| formula | symmetry | case | method | CBM depth below vacuum [eV] |
|---|---|---|---|---|
| YSc2InAlN5 | Imm2 | (010) surface plane, 6.9 Å thick film | r²SCAN | 2.59 |
| YZnPO | R-3m | (11-20) surface plane, 7.7 Å thick film | GGA-PBEsol | 2.83 |
| monoclinic NaOH | - | (010) surface plane, 10.1 Å thick film | r2SCAN+D4 | 1.10 |
| CdBiO2Cl | P21/m | two-dimensional crystal, 2-layer stack | HSE06@PBE | 3.86 |
| Hf2TiS6 | C2/m | two-dimensional crystal, 2-layer stack | r2SCAN+D3(BJ) | 5.63 |
| ordered Ge0.5Si0.5O2 | Pmn21 | (100) surface plane, 8.3 Å thick film | DFT-LDA | 6.16 |
| Al2NP | R3m | (11-20) surface plane, 3.5 Å thick film | GGA-PBEsol | 3.26 |
| BaAg2SnSe4 | I222 | (010) surface plane, 11.6 Å thick film | GGA-PBE | 4.23 |